Computed values

formula  symmetry  case  functional  remark  result
InGaZnO$_4$  P2/m  Hf$_\text{In}$–V$_\text{Ga}$ pair, with cation order, In site, 6×O, ⟨d⟩ = 2.19 Å, m = 0 μB (q = +2), 1 μB (q = +1), metastable structures for q = +2 and q = +1  HSE06  the same atoms are lower as another defect; the spin is unsure; may be a broken-symmetry spin state; the carrier's state changes on the way, so the curve is extrapolated; the carrier changes its orbital on the way; such barriers missed their lab check, and real ones can be far lower  electron capture barrier from Marcus theory (initial charge state +2) 0.43 eV
the second intermediate in the aqueous cleavage of the Si-O bond of Si(OH)2F-OSi(OH)3 (a cluster model of SiO2) by H3PO4  -  4 further explicit waters, etchant at 1 mol/L, associative path; at this point: adduct  ωB97M-V/SMD//B3LYP-D4  -  WBI(Si–O_leaving) 0.29; IAO-derived charge of the silicon center 1.95 e; q$_{IAO}$(leaving O) -0.87 e
Ge(110) surface with its remaining dangling bonds terminated by H  -  reaction SiH2CH3* + H* → SiH2* + CH4(g) (elimination from an adsorbed fragment; the group's CH3 leaves with the other site's H) at two bonded surface atoms (Ge-SiH2CH3 and Ge-H), surface supercell of 1.36 nm²  rev-vdW-DF2//r2SCAN+rVV10  not checked against measurements  forward barrier from the beginning of the reaction path 2.34 eV
anatase TiO$_2$(001) hydroxylated to 4.7 terminal OH per nm²  -  etch step *Ti + *OH + HCl(g) → *Ti-Cl + H2O(g) (HCl turning OH into H2O), cell area 1.28 nm²  r2SCAN+rVV10  not checked against measurements; a better way to the gas may need less  overall barrier height with desorption, max(E$_j$ − E$_i$) for state j after state i 1.64 eV
amorphous In-Ga-Zn oxide (In:Ga:Zn = 4:2:3)  -  O atom (bonded to 2 In and 2 Zn; 3.08 Å from the defect) at an O vacancy with one H 3.5 Å away (charge -1; as H on metal; the missing O was bonded to 3 In and 1 Zn; the metals nearest to the vacant site are In at 1.9 Å, In at 2.2 Å, In at 2.2 Å, In at 2.4 Å and Zn at 2.9 Å)  r2SCAN  not checked against measurements; a learned potential made the glass; it may ionize in a larger cell; metals trap two of the electrons, and in HSE06 such forms are almost never as stable as charge +1; without the cell's charged background, about 0.2 eV higher per unit of positive charge; with the core hole its sign may differ  O 1s BE shift (initial state only) vs. mean O BE of the defect-free film 0.69 eV; initial-state O 1s core-level shift (CLS) from the same atom's binding energy in the pristine structure 0.33 eV
the aqueous conversion of [Ta(C2O4)2(OH)2(H2O)]⁻ (pentagonal bipyramidal, singlet, ligand bound by 4 carboxyl O) to [Ta(C2O4)2(OH)2]⁻ (octahedral, singlet, ligand bound by 4 carboxyl O)  -  balanced by liquid water; ligand, in any protonation state: oxalate  PBE0-D3(BJ)/SMD//B3LYP-D4 with no outer waters  not checked against measurements  standard Gibbs energy change (ΔG°, 25 °C) -18.6 kJ mol⁻¹
MgO  Fm$\bar{3}$m  Mn$_\text{Mg}$ defect, charge 0, spin 5/2, about Oh symmetry, nucleus: Mg with 6 O at 2.06 to 2.11 Å, 4.22 Å from the atom with the most spin, mean of 6 alike  PBEsol on HSE06 geometries  -  ²⁵Mg quadrupolar coupling constant C$_Q$ -1.71 MHz; spin density integrated over the atom's Voronoi cell 0.005 electrons
Si(100)-(2×1):Cl with Cl–Si–Si–Cl dimers  -  C atom (in C4H11O3P; bonded to 2 H and 2 C; C-C 1.52 to 1.53 Å) of reacted BuPO3H2 (bonded to the surface, from which Cl came loose), surface coverage 0.42 nm⁻²  r2SCAN+rVV10  other products may be lower  d_C-H 1.10 Å; z coordinate relative to the highest non-hydrogen atom of the slab without adsorbate 2.9 Å
decomposition of SiClI$_3$* into SiClI$_2$* and I* over the Mo/Si-terminated (110) facet of MoSi$_2$ in its tetragonal phase  -  -  RPBE//rev-vdW-DF2  not checked against measurements  Δ$_r$E for separately adsorbed species -0.82 eV
monoclinic Ga$_2$O$_3$  -  W$_\text{Ga}$ defect, octahedrally coordinated Ga site, +2 charge state, 1 unpaired electron, free-carrier scattering excluded, defect density 1×10²⁰ /cm³  r2SCAN + T-matrix and Boltzmann transport  this method missed its lab check on dopants that give free carriers; leaves out scattering by the defect's spin or reorientation; the longest shear waves are probably too slow  average defect scattering rate of 1 THz phonons from mass contrast alone 0.25 ns⁻¹
amorphous La2Si2O7  -  reaction Si-O + HCl → Si-Cl + H-O of one molecule with one Si-O bond, at one 1.69 Å bond picked as typical, with the attacked Si bonded to 4 O, and the leaving O to 2 Si and 1 La at angles of 90° and 135° to the bond  PBE0-D3(BJ) on r2SCAN+rVV10 geometries  the same calculation in r2SCAN+rVV10 missed its lab check on reaction energies; a learned potential made the glass; other bonds change too; the search is unsure in glasses with a metal; includes a lasting rearrangement of the glass  energy change on reaction, starting from the free gas and the gas-free glass (negative when favoured) 2.71 eV
an α-In2Se3-type monolayer of Ga2S2Se (S-Ga-S-Ga-Se from the bottom)  -  the polar form is the one with its fourfold metal below, in a form with sixfold metals and the middle anion centred (AbCaB), on the polar form's lattice  r2SCAN+rVV10  not checked against measurements  total energy minus that of the polar structure 532.78 meV per 5-atom cell
wurtzite AlN  -  Ca$_\text{Al}$ defect, charge +1, spin 1, about Cs symmetry, nucleus: Al with 4 N at 1.85 to 1.94 Å, 1.94 Å from the atom with the most spin, mean of 2 alike  PBEsol on HSE06 geometries  -  ²⁷Al quadrupolar coupling constant 7.74 MHz; spin density integrated over the atom's Voronoi cell 0.001 electrons
m-Hf$_{0.5}$Zr$_{0.5}$O$_2$ (011) slab in vacuum (P21/c, 8 cation layers)  -  Hf/Zr in alternate layers, double-sided adsorption, 1 HF per side, cell area 38 Å²  r2SCAN on r2SCAN+rVV10 geometries  not checked against measurements; sensitive to the arrangement of H  magnitude of the vacuum potential step across the slab 0.06 eV
the reaction N2H4* → NH2NH* + H* on Ru(10-15) precovered with 2.2 tmm per nm²  -  1.35 nm² cell, tmm: trimethylenemethane  r2SCAN+rVV10//rev-vdW-DF2  the same calculation in rev-vdW-DF2 missed its lab check on clean surfaces' barriers; the layer rearranges into a lower form than its reference; the layer has a lower arrangement that the search missed; counts from the reactant's rearranged layer; the search may have missed a lower arrangement of the layer  activation energy from the adsorbed reactant 0.64 eV; activation energy of the reverse reaction from the separately adsorbed products 1.28 eV
SiO$_2$(101) (α-cristobalite, single SiOH: 4.9 nm⁻²)  -  O atom (in C2H6OSSb; bonded to C and Sb; accepting an H bond from O) of the adsorbed product of the step O-Sb(OEt)2* + H2S → O-Sb(OEt)(SH)* + EtOH (earlier: Sb(OEt)3 binds at O-H and loses OEt as EtOH), surface coverage 0.61 nm⁻²  r2SCAN ΔSCF on r2SCAN+rVV10 geometries  not checked against measurements; the product may have lower forms  initial-state part of the O 1s shift (relative to O bonded to C and Sb in gaseous Sb(OEt)3) 1.01 eV
a-GaZnO (Ga:Zn = 1:2)  -  Zn atom (neighbours O at 1.92, 1.99, 2.06 and 2.27 Å; nearest metal Ga at 2.84 Å; 2.79 Å from the defect) at interstitial H (charge +1; as a hydroxyl; nearest metals Zn at 2.3 Å, Zn at 2.5 Å, Ga at 2.6 Å, Zn at 2.8 Å and Ga at 2.9 Å)  HSE06 ΔSCF on r2SCAN geometries  not checked against measurements; a learned potential made the glass; includes a lasting rearrangement of the glass; without the cell's charged background, about 0.2 eV higher per unit of positive charge  Zn 2p core-level shift (CLS) from the mean Zn binding energy in the pristine film 0.47 eV
amorphous hydrogenated carbon (a-C:H) containing 36 at.% hydrogen (C$_{96}$H$_{54}$ model)  -  reaction C=C + HCl → C(Cl)-CH of one molecule with one C=C bond, at one 1.37 Å bond picked for a low product, with the attacked C bonded to 1 H and 2 C, and the double bond's other C to 3 C at angles of 108° and 127° to the bond  PBE0-D3(BJ) on r2SCAN+rVV10 geometries  the glass is a bond-switching model; the molecule is no longer intact at the start  computed HOMO–LUMO gap of the reactant-complex cell at Γ 2.37 eV
single quintuple layer of GaInS$_3$ in the α-In$_2$Se$_3$ type with S-Ga-S-In-S atomic sheets from the bottom  -  polar AbBaC form on its own relaxed cell, reference the polar form with the fourfold metal on the bottom side  r2SCAN  not checked against measurements  total energy minus that of the polar structure 2.91 meV per 5-atom cell
a-InZnO (In:Zn = 1:2)  -  In atom (bonded to 5 O at 2.02 to 2.26 Å), undefected host, quenched structure no. 5  r2SCAN with semicore states  such values missed their lab check, which had only other elements; a learned potential made the glass; the sign means little, as η is near 1  ¹¹⁵In C_Q 275 MHz
aqueous-phase In–O bond scission in the In$_2$O$_3$ cluster model In(OH)$_2$(H$_2$O)-OIn(OH)$_2$(H$_2$O) by HO$_2$⁻ without O–O cleavage in the anion  -  1 M etchant, 3 more waters treated explicitly, bond from the metal to the incoming group forms first  ωB97M-V/C-PCM//B3LYP-D4  this method missed its lab check; the change with temperature is unreliable; the metal has fewer neighbors than in many solids, so may react far more easily than its film; the metal may hold too few waters; ωB97M-V's barriers on metals are below measured ones; forms with a further bridge, which can be much lower, were left out  log10 of the pseudo-first-order Eyring rate constant per bond in s⁻¹ at 80 °C and 1 mol/L etchant 6.4
4H-SiC  -  Cl$_\text{C}$–F$_\text{i}$ pair, at a cubic (k) C lattice site, total spin moment 0 μB in the +2 charge state and 1 μB in the +1 charge state  DD-r2SCAN  such values missed their lab check  PL FWHM (0 K, electron capture, initial charge +2) 0.29 eV; photoluminescence linewidth at 0 K for recombination of a valence-band hole with the defect in charge state +1 0.47 eV
H_O in a-InGeO (In:Ge = 5:1)  -  site mean  r2SCAN  a learned potential made the glass; not checked against measurements; in r2SCAN it would probably ionise first at some sites  lowest barrier for a single H hop between metal atoms, charge state +1 1.44 eV; lowest single-hop barrier from metal-bound H to hydroxyl, charge state +1 1.05 eV
In-Ga-Zn oxide (amorphous, 2:1:1 metal atomic ratio)  -  O atom (bonded to 4 In; 2.25 Å from the defect) at interstitial H (charge -1; as H on metal; nearest metals In at 1.8 Å, In at 2.1 Å, In at 2.8 Å, Ga at 3.1 Å and In at 3.2 Å)  r2SCAN  such values missed their lab check; a learned potential made the glass; usually not the lowest form at this charge  C_Q(¹⁷O) 2.15 MHz; quadrupolar asymmetry parameter η$_Q$ 0.34